Calculated properties

Calculations on the reaction in which peroxyacetic acid oxidizes the Ge–Si bond of Ge(OSiH<sub>3</sub>)<sub>3</sub>-SiH<sub>3</sub>, a molecular model of SiGe underneath its native oxide, in water (1 M etchant, 3 extra explicit solvent waters, competing path to the lowest found, oxidation in multiple steps) with PBE0-D3(BJ)/SMD//B3LYP-D4 (remark: this method missed its lab check; ωB97M-V's barriers for Ge and SiGe are far above those from measured etch rates) yield a Gibbs free energy of activation ΔG‡ at 25 °C for the greatest climb from the reactants or any previously reached minimum of 60.6 kJ mol⁻¹. Calculations on the aqueous cleavage of the Sn-O bond of Sn(CH3)2(OH)-OSn(OH)2CH3 (a cluster model of a tin-oxo resist) by water (hydrolytic cleavage in neat water with 3 additional explicit waters) with ωB97M-V/SMD//B3LYP-D4 (remark: this method missed its lab check; rough, as its top isn't a saddle; the metal has fewer neighbors than in many solids, so may react far more easily than its film; the metal may hold too few waters; ωB97M-V's barriers on metals are below measured ones; forms with a further bridge, which can be much lower, were left out) yield a Gibbs free energy of activation ΔG‡ at 25 °C for the greatest climb from the reactants or any previously reached minimum of 26.3 kJ mol⁻¹ and a common logarithm of the transition-state theory (TST) rate per bond per second in pure water at 25 °C of 8.2.